Calculated properties

Formula	Space group	Case	Method	Remark	Surface formation energy [J m⁻²]
Zn₂Sn₂As₃P	C2	(110) slab	r²SCAN+rVV10	may be polar	0.96
GdMgPd	P6̄2m	(112̄0) slab	DFT-r2SCAN	-	1.02